First-principles data

At the B2GP-PLYP-D3(BJ)//ωB97X-D3(BJ) level, the gas-phase dissociative electron attachment e⁻ + VEt3(OH) → VEt3 + OH⁻ (remark: not checked against measurements) shows a thermochemical reaction threshold ΔE(0 K) of 2.79 eV.
According to B2GP-PLYP-D3(BJ)//ωB97X-D3(BJ), the gas-phase dissociative ionization e⁻ + TeCl(SMe) → TeCl + SMe⁺ (rearranged) + 2 e⁻ (remark: not checked against measurements) has a thermochemical reaction threshold ΔE(0 K) of 10.10 eV.
According to CCSD(T)//ωB97X-D3(BJ), the ZrCl4⁺ + NH3 + 2e⁻ channel in electron ionization of gas-phase ZrCl4(NH3) (remark: not checked against measurements) has a thermochemical reaction threshold ΔE(0 K) of 12.34 eV.
According to CCSD(T)//ωB97X-D3(BJ), dissociative electron ionisation of an isolated Hf(GeH3)Cl3 molecule giving neutral Hf(GeH3)Cl2, Cl⁺ and 2 outgoing electrons (remark: not checked against measurements) has a thermochemical reaction threshold ΔE(0 K) of 18.30 eV.